DFT results

A15 Ta3Au by HSE12 (remark: without LO-TO splitting) → highest-frequency Γ mode without LO–TO splitting 265 cm⁻¹
WIn2PO8 (Cmmm, No. 65) by PET-MAD-S 1.6 (machine-learned potential) (remark: without LO-TO splitting) → highest-frequency Γ mode without LO–TO splitting 886 cm⁻¹
Ga2TaAsO8 (Cmmm, No. 65), ε_biax = -3.6% in the (010) plane by PBEsol (remark: without LO-TO splitting) → highest-frequency Γ mode without LO–TO splitting 992 cm⁻¹
Ag2Al (P2_1/m, No. 11) by PET-OMAD-S (machine-learned potential) (remark: without LO-TO splitting) → highest-frequency Γ mode without LO–TO splitting 282 cm⁻¹
Hf2SnS3Se3 (R3, No. 146) by rVV10 (remark: without LO-TO splitting) → highest-frequency Γ mode without LO–TO splitting 299 cm⁻¹
Hf6N2O (P-31m, No. 162), under 5 GPa by MACE-MPA-0 (machine-learned potential) (remark: without LO-TO splitting) → highest-frequency Γ mode without LO–TO splitting 495 cm⁻¹
In4SSe (C2/m), +2% biaxial strain in the (001) plane, other dimensions held by PBEsol (remark: without LO-TO splitting) → highest-frequency Γ mode without LO–TO splitting 171 cm⁻¹
PtPb2 (Fm-3m, No. 225) by PET-MAD-S 1.6 (machine-learned potential) (remark: without LO-TO splitting) → highest-frequency Γ mode without LO–TO splitting 102 cm⁻¹
Cs2Ac2SeS3 (Pm), +1.6% uniaxial strain along [100] by r2SCAN (remark: without LO-TO splitting) → highest-frequency Γ mode without LO–TO splitting 230 cm⁻¹
MgTl2Se4 (R-3m, No. 166), lattice parameters set to MgIn2Se4 values by r2SCAN+D3(BJ) (remark: without LO-TO splitting) → highest-frequency Γ mode without LO–TO splitting 264 cm⁻¹
CuCNTe (P6_3mc, No. 186) by PBEsol (remark: without LO-TO splitting) → highest-frequency Γ mode without LO–TO splitting 2175 cm⁻¹
CaF2-type NiSi2 by HSE06 (remark: without LO-TO splitting) → highest-frequency Γ mode without LO–TO splitting 337 cm⁻¹
Ca2AuCu (Amm2, No. 38) by PBEsol (remark: without LO-TO splitting) → highest-frequency Γ mode without LO–TO splitting 200 cm⁻¹
ScAgCd2 (Fm-3m) by HSE03 (remark: without LO-TO splitting) → highest-frequency Γ mode without LO–TO splitting 206 cm⁻¹
K2Li2HfSe4 (C2/m, No. 12) by SOGGA (remark: without LO-TO splitting) → highest-frequency Γ mode without LO–TO splitting 435 cm⁻¹
HfTi4Mn (C2/m, No. 12), ε_biax = -3.6% in the (001) plane by PBEsol (remark: without LO-TO splitting) → highest-frequency Γ mode without LO–TO splitting 307 cm⁻¹
Sc2HfN (Immm, No. 71) by HSE06 (remark: without LO-TO splitting) → highest-frequency Γ mode without LO–TO splitting 510 cm⁻¹
InSiS3 (P-31m, No. 162) by rVV10 (remark: without LO-TO splitting) → highest-frequency Γ mode without LO–TO splitting 552 cm⁻¹
Au2InGaSe4 (I-42m, No. 121) by r2SCAN (remark: without LO-TO splitting) → highest-frequency Γ mode without LO–TO splitting 236 cm⁻¹
Pt3Au2 (R-3m, No. 166) by PBEsol (remark: without LO-TO splitting) → highest-frequency Γ mode without LO–TO splitting 175 cm⁻¹
In2Ga4P3Sb3 (P3m1, No. 156) by r2SCAN (remark: without LO-TO splitting) → highest-frequency Γ mode without LO–TO splitting 354 cm⁻¹
Lu2Pt2Al (Immm, No. 71), lattice parameters set to Lu2Ni2Al values by SevenNet-l3i5 (machine-learned potential) (remark: without LO-TO splitting) → highest-frequency Γ mode without LO–TO splitting 378 cm⁻¹
TaNbAs4 (Cm, No. 8), +3% axial strain along [001] at fixed cross-section by r2SCAN (remark: without LO-TO splitting) → highest-frequency Γ mode without LO–TO splitting 268 cm⁻¹
NaAlBiH (P6_3mc, No. 186) by PBEsol (remark: without LO-TO splitting) → highest-frequency Γ mode without LO–TO splitting 1592 cm⁻¹
CaRuRhAs2 (I-4m2, No. 119) by PET-MAD-S 1.6 (machine-learned potential) (remark: without LO-TO splitting) → highest-frequency Γ mode without LO–TO splitting 262 cm⁻¹
PtCu3 (P6_3/mmc, No. 194) by PET-OMAD-S (machine-learned potential) (remark: without LO-TO splitting) → highest-frequency Γ mode without LO–TO splitting 253 cm⁻¹
Cd2Hg4STe5 (P3m1, No. 156), under uniaxial strain of +0.5% in the [1-100] direction by SOGGA (remark: without LO-TO splitting) → highest-frequency Γ mode without LO–TO splitting 264 cm⁻¹
Mg2C3 (Pnnm, No. 58) by PBEsol (remark: without LO-TO splitting) → highest-frequency Γ mode without LO–TO splitting 1744 cm⁻¹
GaAlS2Se (Cm, No. 8), ε_biax = +1% in the (100) plane by LDA (remark: without LO-TO splitting) → highest-frequency Γ mode without LO–TO splitting 493 cm⁻¹
Ru3RhAl4 (Pmmm, No. 47) by PBEsol (remark: without LO-TO splitting) → highest-frequency Γ mode without LO–TO splitting 359 cm⁻¹
Ga2O3 (Pbcn), +1% uniaxial strain along [001] by r2SCAN (remark: without LO-TO splitting) → highest-frequency Γ mode without LO–TO splitting 724 cm⁻¹; vs experiment: unstrained Ga2O3 (β, C2/m): highest zone-centre phonon 772 cm⁻¹ (298 K, Ag(10), highest Raman-active mode)
chalcopyrite MgSiAs2, under 0.5 GPa by r2SCAN (remark: without LO-TO splitting) → highest-frequency Γ mode without LO–TO splitting 396 cm⁻¹